Simulation summary

ordered Hf₀.₅Zr₀.₅O₂ (Pc, No. 7), nitrogen at the oxygen position complexed with fluorine at the oxygen position, polar orthorhombic phase, Hf and Zr in alternate (001) planes, charge -2, on the O site with 2 Zr at 2.04 to 2.16 Å and 1 Hf at 2.13 Å and the O site with 2 Hf at 2.12 to 2.24 Å and 2 Zr at 2.15 to 2.26 Å, atom: N with 2 Zr at 2.12 to 2.13 Å, 2 Hf at 2.12 to 2.16 Å and 3 O at 2.59 to 2.69 Å, part of the defect
functional: r2SCAN ΔSCF
remark: such values missed their lab check
N 1s BE shift referenced to the nitrogen-on-oxygen defect with charge -1: -0.02 eV
initial-state N 1s binding-energy shift with respect to the N_O defect with charge -1: 0.04 eV
N 1s XPS shift due to final-state effects (referenced to nitrogen substituting for oxygen in the -1 charge state): -0.06 eV

sapphire (Al₂O₃), oxygen vacancy complexed with fluorine at the oxygen position, charge 0, spin 1/2, about C1 symmetry, nucleus: F with 3 Al at 1.77 to 2.07 Å, part of the defect, 2.53 Å from the atom with the most spin
functional: hybrid DFT (HSE06)
spin-up minus spin-down electron count in the atom's Voronoi cell: 0.087 electrons
PAW-sphere s spin population of the atom: 0.011 electrons
p-projected spin magnetization within the atom's PAW sphere: 0.029 electrons

CHCHCHCHCHCHCC adsorbed on the Cu(111) surface
functional: RPBE//rev-vdW-DF2
remark: the same calculation in rev-vdW-DF2 missed its lab check
formation energy (reference species: CH₄(g), H₂(g)): 14.01 eV

interstitial O at the coincidence interface of RuAl(110) with Ti(0001), one solute atom per 1.26 nm², matched at 10:18 surface cells, rotated by 5.3°, Ti strained by -2.2% and -4.2%
functional: RPBE
remark: not checked against measurements; an idealized interface, with no sites tried inside the Ti; a lower, rearranged form isn't counted
lowest segregation energy relative to an interstitial site in bulk RuAl (negative = favored): -3.45 eV

Sn replacing Ga, plus added H, near the interface of an amorphous Al₂O₃ layer on amorphous InGa₃Zn₂O₈, d_int = 6.3 Å (in a-InGa₃Zn₂O₈, from interface #1)
functional: hybrid DFT (HSE06)
remark: one site in one model
net spin moment, q = +1: 1 Bohr magnetons
largest Hirshfeld-projected spin on any one atom, an Sn atom, charge state +1: 0.30 Bohr magnetons

β-Ga2O3 (C2/m) with Nb on 4.17% of the Ga sites (1.6×10²¹ cm⁻³), periodic array of neutral dopants, site beside 6 O, at the undoped r2SCAN lattice, site symmetry m, no spin-orbit coupling
functional: TASK on r2SCAN geometries
remark: not checked against measurements; dopant states pin the Fermi level, so the carrier count is an estimate
rigid-band Fermi level above the CBM of the pristine host at the same electron density: 0.358 eV
density of states at E_F with the host bands unperturbed and E_F shifted to give the same electron concentration: 7.9e+20 per eV per cm³

alpha-quartz SiO₂, oxygen vacancy complexed with magnesium at the silicon position, charge +1, spin 1/2, about C1 symmetry, nucleus: Mg with 3 O at 1.80 to 1.96 Å, part of the defect, 1.96 Å from the atom with the most spin
functional: hybrid DFT (HSE06)
remark: HSE06, which gave the structure, may spread the hole too far; the isotropic part lacks core polarization
²⁵Mg Fermi contact term a_iso: 3.50 MHz
²⁵Mg axial hyperfine parameter b (A∥ = a + 2b): -0.30 MHz

O interstitial in an amorphous In-Zn mixed oxide (In:Zn = 1:2 by moles of metal), at a site where it rests at charge 0 as a peroxide ion, with O bonded to In at 2.18 Å, In at 2.23 Å, In at 2.32 Å, and O bonded to Zn at 2.02 Å, Zn at 2.05 Å, Zn at 2.27 Å
functional: HSE06 (relaxed in HSE06)
remark: a learned potential made the glass; not checked against measurements, and a related check on crystals missed; one site in one model; includes a lasting rearrangement of the glass; a lower form of another sort isn't counted
E_CBM - E(0/−): 0.13 eV
E_CBM - E(−/2−): 1.02 eV
E(0/−) - E_VBM: 1.89 eV
E(−/2−) - E_VBM: 0.99 eV

amorphous In-Ga-Zn oxide (In:Ga:Zn = 4:1:1), Zn atom (bonded to 4 O at 1.89 to 2.08 Å), defect-free, quenched sample 3
functional: r2SCAN with semicore states
remark: such values missed their lab check; a learned potential made the glass
QCC C_Q for Zn-67: 34.7 MHz

monoclinic HfO2 (P21/c), Ta on Hf's site, charge 0, spin 1/2, about C1 symmetry, nucleus: Ta with 7 O at 2.01 to 2.22 Å, part of the defect and with the most spin
functional: hybrid DFT (HSE06)
remark: transition-metal guests' couplings missed their lab check; much of the isotropic part may be the PAW potential's error; the PAW potential made test molecules' isotropic parts too large; the orbital term is left out, and may be large; the isotropic part lacks core polarization; in a test radical the isotropic part was over 25% off the all-electron value
Fermi contact term of the ¹⁸¹Ta hyperfine coupling: -469 MHz

WC (P6̄m2, No. 187), random substitution of carbon by chlorine, 11.8 defects per 100 lattice sites, i.e. 24% of the C sublattice, static lattice, directionally averaged
functional: r2SCAN + Kubo-Greenwood on PBEsol geometries
remark: not checked against measurements
electrical resistivity in the T → 0 limit: 116 μΩ-cm
specific residual resistivity of the defects ρ_0/c: 9.9 μΩ cm per % of sites

SiH₂* dissociation to SiH* + H* on Si-terminated RhSi(011), a MnP-type structure indexed with b < a < c
functional: r2SCAN+rVV10//rev-vdW-DF2
remark: the same calculation in rev-vdW-DF2 missed its lab check; the saddle has no imaginary mode on a rigid slab
activation barrier relative to the adsorbed reactant: 0.49 eV

the reaction O2* → 2 O* on Rh(211) precovered with 16.9 O per nm², 1.07 nm² cell
functional: harmonic transition-state theory on RPBE//rev-vdW-DF2
remark: the surface itself rearranges; the layer rearranges into a higher form than its reference, and a lower one may exist; the layer has a lower arrangement that the search missed; may include a further rebuilding of the surface; the layer is metastable
log10 of the forward rate constant in s⁻¹ at 200 °C: 10.5
log10 of the forward rate constant in s⁻¹ at 300 °C: 11.0
log10 of the forward rate constant in s⁻¹ at 400 °C: 11.3

Cl-covered Si(001)-2×1, reaction SiH2(g) + Cl* → SiH2Cl* (insertion in a surface bond) at a surface Si atom, 2.36 nm² cell
functional: r2SCAN+rVV10
remark: not checked against measurements; a structure isn't fully relaxed
reaction energy with the separated reactants as the zero of energy, to the product: -2.90 eV

2D Ga₂Se₃ monolayer of the α-In₂Se₃ structure type, with -4% biaxial strain applied, after relaxing an initially polar structure, 4-fold metal sites below 6-fold metal sites
functional: HSE06 on r2SCAN+rVV10 geometries
remark: not checked against measurements
P_2D (out of plane, positive upward): -12.61 pC/m
V(top vacuum) − V(bottom vacuum): -1.424 V

amorphous In-Ga oxide (In:Ga = 1:1), In atom (bonded to 5 O and 1 H; to 6 O without the defect; 1.96 Å from the defect) at interstitial H (charge -1; as H on metal; nearest metals In at 1.9 Å, In at 2.0 Å, Ga at 2.6 Å, In at 2.9 Å and Ga at 3.4 Å)
functional: LAK on r2SCAN geometries
remark: such values missed their lab check, which had only other elements; a learned potential made the glass; usually not the lowest form at this charge; includes a lasting rearrangement of the glass
¹¹⁵In nuclear quadrupole coupling constant (C_Q): 135 MHz

β-MoSi₂ (P6₂22, No. 180), titanium in an interstitial position
functional: r2SCAN with HSE06 band edges
remark: a lower state may be missing; a further charge may be stable; a charge may not be stable; this method missed its lab check
maximum stable charge state: 2 e
lowest stable charge state: 0.00 e

amorphous Ga-Zn oxide (Ga:Zn = 2:1), O atom (bonded to 1 Ga and 3 Zn; 3.45 Å from the defect) at an O vacancy holding one H (charge -1; as H on metal; the missing O was bonded to 2 Ga and 2 Zn; nearest metals Ga at 1.1 Å, Ga at 1.7 Å, Zn at 2.5 Å, Ga at 3.2 Å and Zn at 3.4 Å)
functional: DFT (r2SCAN)
remark: such values missed their lab check; a learned potential made the glass; metals trap two of the electrons, and in HSE06 such forms are almost never as stable as charge +1; includes a lasting rearrangement of the glass; the sign means little, as η is near 1
¹⁷O quadrupolar coupling constant C_Q: 3.69 MHz
EFG tensor asymmetry: 0.94

polar orthorhombic (Pca21) Hf0.5Zr0.5O2, (001) film at +3% biaxial strain, one quasi-random Hf16Zr16O64 cell, uniform polarization reversal with the polar and spacer layers swapping roles
functional: DFT-LDA
remark: not checked against measurements
ferroelectric switching barrier: 14.4 meV per formula unit
half of the polarisation reversal 2P_s along the c-axis: 46.6 μC/cm2

5-layer stack of WS2 in AbA BaB AcA CaC AcA stacking, stacking order: bottom → top, anions: uppercase
functional: DFT-LDA
remark: not checked against measurements
VB edge position relative to E_vac on the upper side: -5.310 eV
conduction band minimum relative to the top vacuum level: -4.379 eV

the fcc Cu(111) / 4 atomic planes of hcp Ti(0001) / hcp Ru(0001) junction, listed from the bottom up, matched at 19:13:16 surface cells, strained by up to 2.4%, each crystal's close-packed rows turned from the last one's by 10° then 14°
functional: DFT (r2SCAN)
remark: an idealized interface
interlayer spacing at the bottom Cu/Ti interface: 2.25 angstrom
shortest Cu–Ti distance across the interface between the lower Cu and the Ti layer: 2.46 angstrom

diffusion of carbon along the Σ5 (310)[001] symmetrical tilt grain boundary in body-centered cubic molybdenum
functional: DFT (r2SCAN)
remark: this method missed its lab check
[001] diffusion activation energy, migration plus any defect formation: 1.70 eV
[13̄0] diffusion activation energy, migration plus any defect formation: 1.70 eV
minimum activation energy over directions, referenced to bulk diffusion: 0.38 eV
ΔQ + E_seg for the direction of lowest activation energy, with ΔQ = Q_gb − Q_bulk: -1.93 eV

a free-standing (100) film of 6 cation layers cut from polar orthorhombic (Pca21) HfO2, polar axis c, 1×2 cell, bare, doped with 1 Ti for Hf per 51 Å² cell, dopants in the second cation layer
functional: r2SCAN on r2SCAN+rVV10 geometries
remark: not checked against measurements
ΔE_sol (host + rutile TiO₂ → doped host + monoclinic HfO₂): -0.033 eV per Ti
doping-induced shift of the dopant-side vacuum level relative to the far-side vacuum level: -0.01 eV

gas-phase reaction Zr(CF3)(NMe2)3 → Zr(NMe2)3 + CF3
functional: PBE0-D3(BJ)
Zr-C internuclear distance to the outgoing ligand in the undissociated reactant: 2.346 angstrom
total Wiberg-Mayer bond order to the dissociating ligand: 0.64
relaxed force constant of the breaking bond: 148 N/m
Σq_Bader over the atoms of the leaving ligand, reactant state: -0.71 e
D_e (frozen fragment geometries): 373 kJ/mol

amorphous Si3N4, reaction Si-N + HCl → Si-Cl + H-N of one molecule with one Si-N bond, at one 1.66 Å bond picked for a low product, with the attacked Si bonded to 4 N, and the leaving N to 3 Si at angles of 113° and 121° to the bond
functional: rev-vdW-DF2 on r2SCAN+rVV10 geometries
remark: the same calculation in r2SCAN+rVV10 missed its lab check on reaction energies; a learned potential made the glass; other bonds change too; the molecule splits at another bond first; the attacked bond doesn't fully break
product-state energy with the free molecule plus empty glass as the zero of energy (negative = more stable): -0.08 eV

MoAl₅ (R3̄c, No. 167), randomly located molybdenum vacancy defects (V_Mo), 6.2 defects per 100 lattice sites, i.e. 38% of the Mo sublattice, static lattice, directionally averaged
functional: PBEsol + Kubo-Greenwood
remark: not checked against measurements
electrical resistivity in the T → 0 limit: 142 μΩ-cm
specific residual resistivity of the defects ρ_0/c: 23 μΩ cm per % of sites

Li single atom on defective free-standing 1H-WSe₂ monolayer with a four-atom vacancy (1 W + 3 neighbouring Se) cut from the upper side
functional: rev-vdW-DF2 on r2SCAN+rVV10 geometries
remark: the same calculation in r2SCAN+rVV10 missed its lab check
binding energy at the most stable site, relative to the free atom (positive = bound): 2.52 eV
energy at the top of the pass-through barrier, relative to the atom far from the sheet: -2.29 eV
most favourable site energy, adatom on the perfect sheet taken as zero: -1.49 eV
energy difference between the penetration transition state and an adatom on the pristine sheet, positive if the transition state is higher: -1.26 eV

PtSi (Pnma, No. 62), titanium at the silicon position
functional: RPBE + defect scattering theory
remark: not checked against measurements; the crystal distorts easily, so it may depend on the cell
direction-averaged residual resistivity per atomic percent in the dilute limit: 30.1 μΩ cm per at.%

amorphous InGaZnO₄, O atom (bonded to 1 In and 2 Ga; 3.43 Å from the defect) at interstitial H (charge +1; as a hydroxyl; nearest metals Ga at 2.5 Å, Zn at 2.5 Å, Zn at 2.7 Å, Ga at 2.8 Å and Ga at 3.0 Å)
functional: DFT (r2SCAN)
remark: such values missed their lab check; a learned potential made the glass; includes a lasting rearrangement of the glass
¹⁷O quadrupolar coupling constant C_Q: 5.65 MHz
EFG tensor asymmetry: 0.43

amorphous Ga-Zn mixed oxide with a molar Ga-to-Zn ratio of 1:5, O atom (bonded to 1 Ga and 2 Zn; to 1 Ga and 3 Zn without the defect; 3.17 Å from the defect) at interstitial H (charge +1; as a hydroxyl; nearest metals Zn at 2.6 Å, Zn at 2.7 Å, Zn at 2.8 Å, Zn at 3.0 Å and Zn at 3.0 Å)
functional: DFT (r2SCAN)
remark: such values missed their lab check; a learned potential made the glass; includes a lasting rearrangement of the glass
¹⁷O quadrupolar coupling constant C_Q: 5.00 MHz
EFG tensor asymmetry: 0.54

dissociative attachment process e + SnOF₂ → F + SnOF⁻ in the gas phase
functional: r2SCAN-D4//ωB97X-D3(BJ)
remark: not checked against measurements
0 K thermochemical threshold energy: 0.76 eV

reaction Ru(Me-amd)* → Ru(CH3NC(CH3)NCH2)* + H* on Ru(10-11), Me-amd: N,N'-dimethylacetamidinate
functional: rev-vdW-DF2
remark: this method puts whole depositions too far uphill
ΔE_rxn (species adsorbed separately): -0.33 eV